Calculated properties

1. wurtzite ZnSe (P63mc), As on Se's site: the study of a defect (r2SCAN, against HSE06's band edges, with one trapped carrier's self-interaction removed) energy of formation of the defect with the Fermi energy at the gap centre, in the growth limit that favours it 0.47 eV
2. ordered InSb0.125As0.875 (F-43m, cubic), Se_As: a hydrogen-like model (on r2SCAN+rVV10's band mass) (remark: a hydrogen-like estimate) HSE06 donor charge transition level below the conduction band minimum 0.00 eV, min(E_T − E_V, E_C − E_T) for the deepest defect level in HSE06 0.00 eV
3. Ti5P3 (Pnma, orthorhombic), Al_i: r2SCAN E_bind (single Al interstitial) -3.47 eV, intercalation voltage for one added Al atom -1.16 V, excess volume of the cell with one added Al atom over the pristine cell 19.9 Å³, difference in total cell magnetic moment (with minus without one interstitial Al atom) 0.00 μ_B
4. 2H-BaMnO3 (P63/mmc, hexagonal): r2SCAN+U magnetization M 0.00 μB per atom
5. CaMg4Zn (Pmma, orthorhombic): r2SCAN ΔE_f -0.10 eV per atom
6. Cr2GaC (P63/mmc, hexagonal): r2SCAN surface energy γ of the lowest-energy face in its most stable termination 1.87 J/m², work function Φ for the most stable facet and termination 4.50 eV
7. Cu2ZnSnTe3Se (Cm, monoclinic): r2SCAN volume per atom 27.2 Å³/atom
8. brookite TiO2: G0W0 from r2SCAN smallest direct bandgap in single-shot GW (G₀W₀) with spin–orbit effects 3.91 eV, lowest direct bandgap relative to the fundamental bandgap (one-shot GW with spin-orbit interaction) 0.00 eV
9. chalcopyrite ZnSiAs2: HSE06 computed min. direct gap 1.79 eV, mass per unit volume 4.66 g/cm3, decomposition energy ΔE_d (compound minus competing phases) -92 meV/atom [lab value: smallest direct gap = 2.12 eV (chalcopyrite, 300 K, A transition, pseudodirect material), density = 4.7 g/cm³ (chalcopyrite)]
10. La3Al5O12 (Ia-3d, cubic): HSE06 computed energy band gap 5.20 eV
11. Fe7Au (Im-3m, cubic): r2SCAN volume per atom 12.7 Å³/atom
12. MnAl2Ge(010) (Cmcm, orthorhombic): r2SCAN fluorine adsorption energy calculated with the r²SCAN functional -1.758 eV
13. ordered Hf0.25Zr0.75O2 (P-1, triclinic): r2SCAN+rVV10 mass per unit volume 6.91 g/cm3, decomposition energy ΔE_d (compound minus competing phases) 0 meV/atom, cohesive energy (E_coh) 7.77 eV per atom
14. ordered Mg0.2Hg0.8O(112) (I-4m2, tetragonal): r2SCAN+rVV10 specific surface energy 0.66 J/m²
15. Cu2SiSe3 (Cc, monoclinic): r2SCAN magnetization M 0.00 μB per atom
16. Ta2MoOs(111) (Fm-3m, cubic): r2SCAN specific surface energy 3.55 J/m²
17. beta-PbO (Pbcm, orthorhombic): the RPA on parting layers (on PBEsol's orbitals, with r2SCAN+rVV10's spacing and relaxation) RPA exfoliation energy 19.8 meV Å⁻²
18. TbMnO4 (I41/amd), (100) surface: r2SCAN+U (remark: 4f levels left out) valence band maximum below the vacuum level 6.63 eV
19. Zn2SiO4 (R-3, rhombohedral), B_Si: the study of a defect (r2SCAN, against HSE06's band edges, with one trapped carrier's self-interaction removed) energy of formation of the defect with the Fermi energy at the gap centre, in the growth limit that favours it 1.36 eV
20. ScW7S16 (P-6m2, hexagonal): HSE06+D3 (remark: the magnetic order is undecided) magnetization M 0.00 μB per atom
21. Fe3Ni2(103) (I4/mmm, tetragonal): r2SCAN specific surface energy 2.50 J/m²
22. Ag16Zn8TiSi7O32 (P1, triclinic): r2SCANh volume per atom 13.1 Å³/atom
23. CaZn15Si8O32 (P1, triclinic): r2SCANh mass per unit volume 4.16 g/cm3, decomposition energy ΔE_d (compound minus competing phases) 29 meV/atom
24. ordered Bi2Se0.5S2.5 (R-3m, rhombohedral): r2SCAN+rVV10 bulk elastic modulus 35 GPa